[ωB97X-D3(BJ)] transition state of the gas-phase addition MoO2(acac)2 + SiH2Cl2 → MoO(SiH2ClO)(acac)2Cl, singlet path; acac: acetylacetonate: Si-Cl distance (breaking bond) = 2.40 Å, Si-Cl Mayer bond order (breaking bond) = 0.60, Mo-Cl distance (forming bond) = 2.98 Å, Mo-Cl Mayer bond order (forming bond) = 0.44, Si-O distance (forming bond) = 1.72 Å, Si-O Mayer bond order (forming bond) = 0.82
[HSE06 on r2SCAN+rVV10 geometries] HfS2:Nb (space group P-3m1) with Nb substituting 11.1% of Hf, [Nb_Hf] = 1.7×10²¹ cm⁻³, bulk layered material, ordered neutral dopants, lattice constants fixed at pristine r2SCAN+rVV10 values, SOC neglected (remark: not checked against measurements; unreliable, as the coarse k-mesh may polarize the carriers falsely; its carriers are neither clearly free nor bound): spin splitting of the valence band edge (minority minus majority) = 0.002 eV
[HSE06 on r2SCAN geometries] amorphous In-Ga oxide (In:Ga = 1:2), O atom (bonded to 2 In and 2 Ga; 3.01 Å from the defect) at an O vacancy holding one H (charge +1; as H on metal; the missing O was bonded to 3 Ga; nearest metals Ga at 1.9 Å, Ga at 2.3 Å, Ga at 2.7 Å, Ga at 2.9 Å and Ga at 2.9 Å) (remark: such values missed their lab check; a learned potential made the glass): quadrupole coupling C_Q of ¹⁷O = 4.09 MHz
[HISS] germanium-I, C–C defect pair (C_Ge–C_Ge), N↑ − N↓ equivalent to 0 μB at q = -2 and 1 μB at q = -3, higher-lying local minimum at q = -2 (remark: a lower electronic state was found; the pair isn't bound at some charges; such barriers missed their lab check, and real ones can be far lower): classical capture barrier from the configuration-coordinate curves (electron capture at charge -2) = 0.01 eV, Marcus capture barrier (electron capture at charge -2) = 0.02 eV, Marcus capture barrier (hole capture at charge -3) = 0.51 eV
[optB88-vdW//rev-vdW-DF2] splitting of CH3CH* into CH3* + CH* on the mixed hafnium/nitrogen-terminated HfN(100) surface (remark: the same calculation in rev-vdW-DF2 missed its lab check): activation barrier from the adsorbed reactant = 1.85 eV
[PBEsol on HSE06 geometries] monoclinic HfO2 (space group P21/c), Sc on Hf's site next to W on Hf's site, charge +2, spin 1/2, about C1 symmetry, nucleus: O with 3 Hf at 2.03 to 2.16 Å, 2.75 Å from the atom with the most spin: isotropic ¹⁷O hyperfine coupling a = -5.05 MHz, axial ¹⁷O hyperfine coupling b (A∥ = a + 2b) = -13.6 MHz, quadrupole coupling eQVzz/h of ¹⁷O = -1.41 MHz, net spin on the atom (in its Voronoi cell) = 0.087 electrons
[r2SCAN+rVV10 on rev-vdW-DF2 geometries] bare Ni(111), ordered monolayer of the alkyne C12H5F17 (R-C≡CH → RCC* + ½ H2, R = 1H,1H,2H,2H-perfluorodecyl), 2.75 molecules per nm², 1 per cell (remark: not checked against measurements; uncertain by about 0.2 μB): change in the ferromagnetic slab's spin moment on coating = -1.4 μB per molecule
[r2SCAN+rVV10 on rev-vdW-DF2 geometries] unmodified aluminum (111), ordered monolayer of the phosphonic acid C12H11O3P (R-PO(OH)2 → RPO3H* + ½ H2, R = biphenyl-4-yl), molecules packed at 4.15 per nm², 2 to a cell (remark: this kind of calculation missed its lab check; such changes were mostly too negative; a thicker slab binds a little more weakly; a proton has passed between the heads, so the equation gives their average form): change in work function on coating = -1.98 eV
[r²SCAN] Aurivillius-phase strontium bismuth tantalate (space group Cmc21, no. 36), K interstitial (K_i): Bader charge of the K atom (defect charge +1) = 0.78 e
[DD-r2SCAN + one-dimensional multiphonon theory with HSE06 coupling] 4H-SiC (space group P63mc), Si on C's site next to a vacancy of C, on the quasi-cubic site of C and the quasi-cubic site of C, net spin 1 μB at charge -1 and 0 μB at charge -2 (remark: the same atoms are lower as another defect; it has rearranged away from the named sites; the carrier changes its orbital on the way; one vibration describes it poorly; such values missed their lab check badly, and real capture can be far faster): direct multiphonon capture cross-section at 300 K (electron capture at charge -1) = 1.1e-18 cm²
[RPBE//r2SCAN+rVV10] NH2/NH-terminated β-Si3N4(0001) (6.0 and 6.0 nm⁻², respectively), etch step (*N)2(*NH)SiF + HF(g) → (*N)2SiF2···*NH2 (HF adding across the Si-N back bond (to *NH), with a neighbouring group of the surface as the proton's relay), 1.50 nm² surface cell (remark: r2SCAN+rVV10 missed its lab check on barriers; a higher saddle may lie on the way; other bonds change too): activation barrier (from the adsorbed state) = 1.53 eV, transition-state energy (relative to the separated reactants) = 1.13 eV
[r2SCAN-D4//ωB97X-D3(BJ)] TiH2F2···H2 precursor complex on the gas-phase protolysis pathway to TiH3F + HF, singlet spin state (remark: not checked against measurements): enthalpy at 298 K relative to the separated reactants = 1.4 kJ/mol
[PBEsol on r2SCAN geometries] orthorhombic MoN (molybdenum mononitride) (space group Pnma, no. 62), K diffusion via vacancies, replacing molybdenum, paired with a molybdenum vacancy, with b < c < a (remark: not checked against measurements; the perfect host can distort, which makes this less sure; a structure wasn't relaxed in its final electronic state): solute-vacancy binding energy (positive if they attract) = 0.64 eV
[r2SCAN+rVV10] initially clean Ru(10-10) after adsorption of 8.7 H atoms per nm², reaction 1/2 H2(g) → H(surface), 0.92 nm² surface cell (remark: this method missed its lab check; its electronic state is in doubt; r2SCAN+rVV10's magnetism here may be an artefact): mean reaction energy (from zero up to this coverage) = -0.65 eV, mean reaction energy (from 6.5 per nm² up to this coverage) = -0.67 eV
[r²SCAN] interstitial oxygen near the interface between amorphous Al2O3 and the underlying amorphous InGaZnO4, interface 2, 1.5 Å into a-InGaZnO4, bonds to 1 Al + 1 O (q = 0) and to 1 Al + 2 In (q = -2) (remark: one site in one model; a metastable level in HSE06; the glass itself may hold the carrier; includes a wider rearrangement of the stack; not converged with the cell's size; the same calculation in HSE06 missed its lab check): transition level above valence band of amorphous InGaZnO4 (-1/-2) = 0.48 eV
[LDA] rocksalt-structured Zn0.67Mg0.33O with substitutional Zr (2.08% of cation sites) and charge-compensating cation vacancies (2.08% of cation sites), stress-free, Zn30Mg16ZrO48 SQS supercell, one configuration (remark: the same calculation in r2SCAN+rVV10 missed its lab check): energy relative to the wurtzite phase = 14.0 meV per formula unit